Simulation summary

a-InGaZnO4 (low density, 5.24 g/cc), O atom (bonded to 2 In and 2 Zn; 3.92 Å from the defect) at interstitial H (charge +1; as a hydroxyl; nearest metals In at 2.4 Å, In at 2.6 Å, Ga at 2.9 Å, Ga at 3.0 Å and Zn at 3.2 Å); DFT (r2SCAN) (remark: not checked against measurements; a learned potential made the glass; without the cell's charged background, about 0.2 eV higher per unit of positive charge; with the core hole its sign may differ); O 1s BE shift (initial state only) vs. mean O BE of the defect-free film: -0.02 eV; initial-state ΔBE(O 1s) vs. the same atom without the defect: 0.22 eV